Computed values

formula, symmetry, case, theory, remark, result
AlB2N3, "P3m1, trigonal", +1% [11-20] uniaxial strain, r2SCAN, -, "energy relative to the unstrained cell 1.031 meV/atom; uniaxial stress, positive in tension 4.844 GPa"
Bi2ScAlO6, "R3, rhombohedral", (0001)-plane biaxial strain: +1.5%, r²SCAN+D3(BJ), -, "energy relative to the unstrained cell 5.685 meV/atom; mean in-plane stress, positive in tension 4.855 GPa"
Mg2Pb3S5, "R-3m, rhombohedral", "uniaxially strained by +2% along [1-100], zero transverse strain", MACE-MPA-0 (machine-learned potential), -, "energy relative to the unstrained cell 2.279 meV/atom; uniaxial stress, positive in tension 1.535 GPa"
ordered Ga0.25Al0.75N, "R-3m, rhombohedral", +0.75% [1-100] uniaxial strain, PET-OMat-S (machine-learned potential), -, "energy relative to the unstrained cell 0.679 meV/atom; uniaxial stress, positive in tension 3.306 GPa"
BaGa, "R-3m, rhombohedral", -3% [11-20] uniaxial strain, PET-OMat-S (machine-learned potential), -, "energy relative to the unstrained cell 5.249 meV/atom; uniaxial stress, positive in tension -1.411 GPa"
2H-elemental silicon, -, (0001)-plane biaxial strain: -0.75%, PBEsol, -, "energy relative to the unstrained cell 1.656 meV/atom; mean in-plane stress, positive in tension -1.731 GPa"
Ga2AlN3, Imm2, -1% biaxial strain in the (001) plane, mBEEF, -, "energy relative to the unstrained cell 2.628 meV/atom; mean in-plane stress, positive in tension -3.151 GPa"
zinc-blende ZnS, -, -3% [001] uniaxial strain, r2SCAN, -, "energy relative to the unstrained cell 3.328 meV/atom; uniaxial stress, positive in tension -1.679 GPa"
CaBi, "P63/mmc, hexagonal", (0001)-plane biaxial strain: +1.6%, HSE06, doubtful, energy relative to the unstrained cell 4.755 meV/atom
3R-molybdenum(IV) sulfide, "R3m, rhombohedral", -1% [1-100] uniaxial strain, GFN1-xTB (tight binding), doubtful: it relaxed to a cell whose proportions differ from the given one's by over 8%, "energy relative to the unstrained cell 0.786 meV/atom; uniaxial stress, positive in tension -1.406 GPa"
Cu2O (dicopper oxide), "Pn-3m, cubic", (111)-plane biaxial strain: +3%, SCAN+rVV10, -, "energy relative to the unstrained cell 3.140 meV/atom; mean in-plane stress, positive in tension 1.555 GPa"
Ba3B2Ti3O12, "P-62m, hexagonal", (0001)-plane biaxial strain: +0.8%, PBEsol, -, "energy relative to the unstrained cell 1.372 meV/atom; mean in-plane stress, positive in tension 2.143 GPa"
CdI2-type SiS2, P-3m1, +0.5% uniaxial strain along [11-20], r²SCAN+D3(BJ), -, "energy relative to the unstrained cell 0.287 meV/atom; uniaxial stress, positive in tension 1.010 GPa"
Zr3S2Se4, P-3m1, +1% biaxial strain in the (0001) plane, r²SCAN+D3(BJ), -, "energy relative to the unstrained cell 2.233 meV/atom; mean in-plane stress, positive in tension 1.432 GPa"
GeSi2, Imma, +0.5% uniaxial strain along [010], Tersoff (force field), -, "energy relative to the unstrained cell 0.230 meV/atom; uniaxial stress, positive in tension 0.716 GPa"
Hf2N2S, "Immm, orthorhombic", -1.2% [010] uniaxial strain, LDA, -, "energy relative to the unstrained cell 1.852 meV/atom; uniaxial stress, positive in tension -3.039 GPa"
delafossite copper(I) aluminate, "R-3m, rhombohedral", +2% [0001] uniaxial strain, r2SCAN, -, "energy relative to the unstrained cell 6.571 meV/atom; uniaxial stress, positive in tension 10.78 GPa"
Zn3Al, "C2/m, monoclinic", (010)-plane biaxial strain: +2%, PBEsol, "doubtful: the k-mesh, or the interpolation on it, may be too coarse", "energy relative to the unstrained cell 4.149 meV/atom; mean in-plane stress, positive in tension 1.545 GPa"
GaAl2BN4, "I-4, tetragonal", (001)-plane biaxial strain: -2%, SOGGA, -, "energy relative to the unstrained cell 8.363 meV/atom; mean in-plane stress, positive in tension -7.261 GPa"
Ca3GaO, Pm-3m, +0.8% biaxial strain in the (001) plane, PBEsol, "doubtful: the k-mesh, or the interpolation on it, may be too coarse", "energy relative to the unstrained cell 0.799 meV/atom; mean in-plane stress, positive in tension 0.707 GPa"
LaInO3, P63/mmc, -1% uniaxial strain along [11-20], vdW-DF3-opt1, -, "energy relative to the unstrained cell 0.673 meV/atom; uniaxial stress, positive in tension -1.313 GPa"
ordered KNa0.5Li0.5S0.5Se0.5, "Pmm2, orthorhombic", (100)-plane biaxial strain: -0.5%, r²SCAN+D3(BJ), -, "energy relative to the unstrained cell 0.215 meV/atom; mean in-plane stress, positive in tension -0.286 GPa"
rhombohedral aluminium carbide, -, -1.5% [1-100] uniaxial strain, optB88-vdW, -, "energy relative to the unstrained cell 2.341 meV/atom; uniaxial stress, positive in tension -4.375 GPa"
Pb5CdS5Se, "P3m1, trigonal", -1% [0001] uniaxial strain, LDA, -, "energy relative to the unstrained cell 0.447 meV/atom; uniaxial stress, positive in tension -0.591 GPa"